Computed values

formula, symmetry, case, theory, remark, result
the reaction Ni(iPr-amd)* → Ni* + iPr-amd* on Si-terminated NiSi2(111), -, "iPr-amd: N,N'-diisopropylacetamidinate", optB88-vdW//rev-vdW-DF2, this method puts whole depositions too far uphill, reaction energy (each species adsorbed separately) 0.50 eV
scandium ruthenium carbide ScRu₃C, Pm-3m, r2SCAN lattice parameters and atomic positions, LAK, -, product ρλ of resistivity and mean free path (constant mean free path) 14.2 ×10⁻¹⁶ Ω m²
"AlN (wurtzite), Zn content 12.5% and W content 4.17% of cation sites", -, "σ = 0, single SQS configuration, Al₄₀Zn₆W₂N₄₈", r2SCAN+rVV10, -, mean Born effective charge of N (perpendicular to c) -2.54 e; mean Born effective charge of N (along c) -2.73 e
"gadolinium and tantalum co-doped ZrO₂, monoclinic P21/c polymorph, 6.25% and 6.25% of cation sites respectively", -, "σ = 0, single SQS configuration, Zr₂₈Gd₂Ta₂O₆₄", r2SCAN+rVV10, -, mean static permittivity (at fixed strain) 20.4; lowest principal static permittivity (at fixed strain) 16.4; middle principal static permittivity (at fixed strain) 21.6; highest principal static permittivity (at fixed strain) 23.2
m-hafnium(IV) oxide, -, "As at the O position (AsO), net defect charge -1, arsenic shifted from the triply coordinated oxygen position on relaxation", DFT-r2SCAN, -, distance from As to O (the 2nd nearest O among the neighbors of As and of its starting site) 2.98 Å; stretching force constant between As and O (the 2nd nearest O among the neighbors of As and of its starting site) 2.5 eV/Å²
a-InGaZnO₄ model prepared by cooling at 3 K/ps, -, "O atom (bonded to 3 Ga at 1.84 to 1.89 Å), quenched structure 7, no defects", DFT-r2SCAN, such values missed their lab check; a learned potential made the glass, quadrupole coupling C_Q of ¹⁷O 5.06 MHz; field-gradient asymmetry η 0.31
hydroxylated monoclinic ZrO₂(-111) surface (4.5 bridging OH/nm²), -, "Cl atom (in ClF; bonded to F, and to 2 O of the surface) of reacted ClF3 (split into ClF (on O) and 2 × F (on Zr)), adsorbed at an areal density of 0.75/nm²", r2SCAN ΔSCF on r2SCAN+rVV10 geometries, "not checked against measurements; other products may be lower; less sure, as electrons probably drifted into a level that the hole pulls down", core-level Cl 2p3/2 binding-energy shift (relative to Cl bonded to 3 F in gaseous ClF3) -4.90 eV; final-state (screening) part of the Cl 2p3/2 shift (relative to Cl bonded to 3 F in gaseous ClF3) -2.76 eV
Si₂N₂O (amorphous), -, "reaction Si-N + HF → Si-F + H-N of one molecule with one Si-N bond, single site chosen for a low-energy transition state: bond length 1.63 Å, Si under attack with 3 N and 1 O neighbors, departing N with 2 Si neighbors and a bond angle of 126°", rev-vdW-DF2 on r2SCAN+rVV10 geometries, the same calculation in r2SCAN+rVV10 missed its lab check on reaction energies; a learned potential made the glass; the molecule splits at another bond first; the attacked bond doesn't fully break, "reaction energy (from the free gas and the empty glass, negative if favourable) -0.72 eV"
amorphous Al₂O₃ film on amorphous In₃GaZn₂O₈, -, "O atom (bonded to 1 H at 1.01 Å, 1 Zn at 2.05 Å and 2 In at 2.19 to 2.34 Å; bonded to the added H; 4.0 Å into the amorphous In3GaZn2O8 from the interface) at an O vacancy with added 2 H (charge +4; 5.7 Å into the amorphous In3GaZn2O8 from the interface) in a stack", PBEsol ΔSCF on HSE06 geometries, atoms' shifts narrowly missed their lab check; one small model of the interface; includes a wider rearrangement of the stack; the passivant doesn't stay bonded at the defect; the defect has rebonded away from its first site, core-level O 1s binding-energy shift (relative to the same atom without the defect) 2.42 eV; initial-state part of the O 1s shift (relative to the same atom without the defect) 1.89 eV; final-state (screening) part of the O 1s shift (relative to the same atom without the defect) 0.53 eV
gas-phase dissociative electron attachment e⁻ + GeMe3(vinyl) → GeMe2(vinyl)⁻ + CH3, -, -, B2GP-PLYP-D3(BJ)//ωB97X-D3(BJ), not checked against measurements, thermochemical threshold energy at 0 K 2.05 eV
"4H-SiC(0001), with one OH on each top Si atom", -, "band of the antisymmetric Si-O stretch of O bonded to two Si (one mode per cell) at the reacting site after the step O-H* + SiMe3(NMe2) → O-SiMe3* + HNMe2, 1.0 nm² cell", rev-vdW-DF2, an idealized termination; the product may have lower forms, mean length of the stretching bonds 1.666 Å
amorphous Al₂O₃ with 7.2 OH groups/nm², -, "C atom (bonded to H, C and N; one of 2 alike) of intact adsorbed 1,3-dimethylimidazol-2-ylidene, adsorbed at an areal density of 0.90/nm²", r2SCAN ΔSCF on r2SCAN+rVV10 geometries, "not checked against measurements; one small patch, and a learned potential made the glass; the surface is metastable, as it has a lower form", "core-level C 1s binding-energy shift (relative to C bonded to H, C and N in gaseous IMe) 0.76 eV; initial-state part of the C 1s shift (relative to C bonded to H, C and N in gaseous IMe) 1.51 eV; final-state (screening) part of the C 1s shift (relative to C bonded to H, C and N in gaseous IMe) -0.75 eV"
Σ17 (410)[001] symmetric tilt grain boundary in CsCl-type RhAl, -, -, RPBE, not checked against measurements, work of separation 2.98 J/m²
gas-phase ligand exchange between SiH₂I₂ and Al(C₂H₅)₃ to form SiHI₂CH₂CH₃ and AlH(C₂H₅)₂, -, -, ωB97X-D3(BJ), -, "activation entropy at 298 K and 1 bar (from separated reactants, singlet path) -209.2 J/(mol K); zero-point contribution to the activation enthalpy (from separated reactants, singlet path) 11.9 kJ/mol"
"amorphous multicomponent oxide with In, Ga and Zn cations in a mole ratio of 2:1:2", -, "In atom (neighbours O at 2.08, 2.13, 2.13, 2.17, 2.34 and 2.50 Å; nearest metal Ga at 2.88 Å; 5.6 Å from the defect) at an O vacancy (charge +1; the missing O was bonded to 1 In, 1 Ga and 1 Zn; nearest metals In at 2.1 Å, Zn at 2.2 Å, Ga at 2.5 Å, Zn at 3.4 Å and Zn at 3.5 Å)", LAK on r2SCAN geometries, a learned potential made the glass; it may ionize in a larger cell; this form is never the stable one in HSE06, net s spin on the atom (in its PAW sphere) 0.003 electrons; net p spin on the atom (in its PAW sphere) 0.002 electrons; net d spin on the atom (in its PAW sphere) 0.001 electrons
bare (100) face of TiN, -, "full inhibitor layer of pivalic acid (bound by tBuCOOH → C5H9O2* + ½ H2), surface cell area 1.78 nm², 3.9 molecules nm⁻²", optB88-vdW//r2SCAN+rVV10, r2SCAN+rVV10 missed its lab check on layers' densities and losses; its electronic state is in doubt, mean reaction energy per molecule -2.37 eV; reaction energy of putting back the most weakly held molecule -0.93 eV
"H/Si(100)-(2×1) (1 ML, one H per dimer atom)", -, "Hf atom (in C9H17HfN2; bonded to 2 N and 5 C, and to Si of the surface) of the adsorbed product of the step Si-H* + HfCp(NMe2)3 → Si-Hf(C5H5)(NMe2)2* + HNMe2, adsorbed at an areal density of 0.85/nm²", r2SCAN+rVV10, the product may have lower forms, shortest bond length Hf-N 2.01 Å; longest bond length Hf-N 2.02 Å; shortest bond length Hf-C 2.48 Å; longest bond length Hf-C 2.54 Å; bond length Hf-Si (to the surface) 2.78 Å; height above the adsorbate-free surface's top heavy atom 2.9 Å
Zn at the (11-23)[1-100] symmetric tilt grain boundary in hcp Ru, -, one solute atom per 0.83 nm², RPBE, the same calculation in r2SCAN missed its lab check, segregation energy from a substitutional site in bulk Ru (negative if bound) (most stable site) -0.90 eV
the gas-phase ligand exchange MoOCl4 + SiH(CH3)3 → MoH(O)Cl3 + SiCl(CH3)3, -, -, r2SCAN-D4//ωB97X-D3(BJ), not checked against measurements, reaction enthalpy at 298 K -48.0 kJ/mol
Mo(110) surface with a 1/2 ML (2×1) oxygen overlayer in threefold sites, -, "F atom (bonded to 3 Mo of the surface) of reacted HF (split into F (on Mo) and H (on Mo)), adsorbed at an areal density of 0.89/nm²", r2SCAN ΔSCF on r2SCAN+rVV10 geometries, "its lab check passed, but had no case like this; other products may be lower", "core-level F 1s binding energy (from the Fermi level, calibrated to one measured line) 684.73 eV"
Si–O bond breaking mediated by two HF in the SiO₂ model compound Si(OH)₃-OSiH₃ in water, -, "microsolvated by 3 additional H2O, c(preassociated etchant) = 1 mol/L, associative path", ωB97M-V/SMD//B3LYP-D4, this method missed its lab check, gas-phase electronic part of the Gibbs energy barrier at 25 °C -29.3 kJ/mol; continuum solvation part of the Gibbs energy barrier at 25 °C 12.0 kJ/mol; zero-point part of the Gibbs energy barrier at 25 °C 15.4 kJ/mol; thermal enthalpy part of the Gibbs energy barrier at 25 °C -3.5 kJ/mol; entropic (-TΔS) part of the Gibbs energy barrier at 25 °C 62.6 kJ/mol
the reaction Ru(C6H6)* → Ru* + C6H6* on Al-terminated RuAl(100), -, -, optB88-vdW//rev-vdW-DF2, "the same calculation in rev-vdW-DF2 missed its lab check; only an estimate, as no saddle converged", activation barrier from the adsorbed reactant 1.93 eV
wurtzite-type ZnO with cadmium substituted on 25% of the cation sites, -, "σ = 0, single SQS configuration, Zn₃₆Cd₁₂O₄₈", r2SCAN+rVV10, not checked against measurements, static permittivity perpendicular to c (at fixed strain) 9.69; static permittivity along c (at fixed strain) 10.57
"bare NiSi (010) substrate (Pnma axes, b < a, c)", -, "C atom (in C8H13Pt; bonded to H, 2 C and Pt; one of 4 alike) of reacted Pt(MeCp)Me3 (split into C8H13Pt (on Si) and CH3 (on Si)), adsorbed at an areal density of 0.89/nm²", PBEsol ΔSCF on r2SCAN+rVV10 geometries, "its lab check passed, but had no case like this; the thin slab distorts; the surface is metastable, as it has a lower form; other products may be lower; the hole is probably overscreened in this small cell; a charge-transfer final state, so the main line may lie higher", "core-level C 1s binding energy (from the Fermi level, calibrated to one measured line) 284.74 eV"
the gas-phase ion-pair formation e⁻ + AlMe2(nBu) → AlMe2⁻ + nBu⁺ (rearranged) + e⁻, -, -, PBE0-D3(BJ)//ωB97X-D3(BJ), not checked against measurements, thermochemical threshold energy at 0 K 9.45 eV
"second intermediate in the aqueous cleavage of the Si-N bond of SiF-NH at a corner of the cage Si4(NH)6, whose other corners bear H (a cluster model of silicon nitride) by OH⁻", -, "3 further explicit waters, etchant at 1 mol/L, associative path; at this point: adduct", ωB97M-V/SMD//B3LYP-D4, -, Si-N Wiberg bond order (bond to the leaving group) 0.40; intrinsic atomic orbital charge on the central Si 1.80 e; intrinsic atomic orbital charge on the leaving N -0.98 e; Si-O Wiberg bond order (new bond) 0.73
the gas-phase dissociative ionization e⁻ + IrMe(CO)2 → IrMe(CO) + CO⁺ + 2 e⁻, -, -, B2GP-PLYP-D3(BJ)//ωB97X-D3(BJ), not checked against measurements, thermochemical threshold energy at 0 K 16.09 eV
ordered Si₀.₅Ge₀.₅, F-43m, "struck Ge lattice atom, struck atom bonded to 4 Si, 144 atoms per cell, 0 K, momentum transfer along [0.32 -0.48 1], 26° off the direction to a bonded atom, Si lying 2.2 Å downrange at a lateral offset of 1.1 Å", r2SCAN molecular dynamics, -, farthest excursion of the struck atom (after a recoil of 17.2 eV) 3.51 Å
Ge-Ge bond scission by HF(aq) in Ge(SiH₃)₂(OH)-GeH₃ (a molecular model of SiGe), -, "adduct-free direct pathway, 1 M etchant, 3 added explicit waters", PBE0-D3(BJ)/SMD//B3LYP-D4, this method missed its lab check; ωB97M-V's barriers for Ge and SiGe are far above those from measured etch rates, "Gibbs energy barrier at 25 °C (largest rise from the reactants or any minimum reached first) 139.1 kJ/mol; log10 of the Eyring rate per bond in s⁻¹ (25 °C, 1 mol/L of etchant) -11.6"
wurtzite ZnO, P63mc, "Li on Zn's site, net spin 1 μB at charge 0 and 0 μB at charge -1", HISS, this level is far from its measurements; from an extrapolated curve; such values missed their lab check, "relaxation energy (charge 0, from the geometry of charge -1) 1.02 eV; Huang Rhys factor (charge 0, from the geometry of charge -1) 35"
α-cristobalite SiO₂(101) with single silanols (one OH per surface Si) at 4.9 per nm², -, "reaction O-SiMe2(NMe2)* + O → O-SiMe2(NMeCH2)* + OH (hydrogen abstraction by a radical; following O-H* + SiMe2(NMe2)2 → O-SiMe2(NMe2)* + HNMe2; the grafted Si is bonded to one O of the surface), cell cross-section 1.63 nm² parallel to the surface", HSE06-D3(BJ)//r2SCAN+rVV10, not checked against measurements, reaction energy (from the separated reactants to the separated products) -0.42 eV
interstitial O in a non-crystalline In-Ga-Zn mixed oxide (In:Ga:Zn = 2:3:1 by moles of metal), -, "site relaxing to an O–O peroxide dimer in the 0 charge state, with neighbors Ga at 1.97 Å and In at 2.33 and 2.58 Å on one end, In at 2.29 and 2.43 Å on the other", DD-PBE0, "a learned potential made the glass; not checked against measurements, and a related check on crystals missed; a single hole may be bound too weakly; one site in one model", transition level below conduction band (0/-1) 1.48 eV; transition level below conduction band (-1/-2) 1.92 eV; transition level above valence band (0/-1) 2.36 eV; transition level above valence band (-1/-2) 1.92 eV